Simulation summary

## monoclinic B8O (Pm), at a temperature of 300 K
r²SCAN results
lattice thermal conductivity κL of an individual 100 nm crystallite along the a axis: 32 W/mK
grain-interior phonon thermal conductivity parallel to b at 100 nm grain size: 29 W/mK
lattice contribution to the thermal conductivity along c within one grain of size 100 nm: 27 W/mK

## monoclinic MnSbSe2I (C2/m), at a temperature of 300 K
r²SCAN+rVV10 results
median phonon group velocity (heat-carrying modes, minimum-κ direction): 1.0 km/s
median lifetime of heat-carrying phonons along the direction of lowest thermal conductivity: 9.2 ps